Rb4NaY2TaO8 [Cmce]; r2SCAN+rVV10; average volume per atom: 15.8 A^3/atom
Mo$_{3}$N$_{4}$ [#221]; PBEsol; average volume per atom: 10.3 A^3/atom
Si$_{3}$P$_{4}$ [#31]; LAK; average volume per atom: 19.9 A^3/atom
LaSbS$_{3}$ [#62]; r2SCAN; average volume per atom: 25.1 A^3/atom
MgTi$_{3}$V$_{2}$Si$_{2}$O$_{16}$ [#12]; r2SCAN; average volume per atom: 11.4 A^3/atom
Hf$_{5}$NbC$_{6}$ [#12]; r2SCAN; average volume per atom: 12.2 A^3/atom
KAgTe [#194]; r2SCAN+rVV10; average volume per atom: 30.7 A^3/atom
RuC [#187], no spin; r2SCAN; average volume per atom: 9.8 A^3/atom
Ba12Sr5RhU6O36 [P-1]; HSE06; average volume per atom: 17.0 A^3/atom
Zn$_{3}$Al$_{2}$P$_{4}$ [#112]; r2SCAN; average volume per atom: 19.0 A^3/atom
Tl4SrTeSe2 [I4/mcm]; r2SCAN+rVV10; average volume per atom: 30.5 A^3/atom
Co$_{12}$Ir$_{23}$Zn$_{13}$ [#156]; r2SCAN; average volume per atom: 13.3 A^3/atom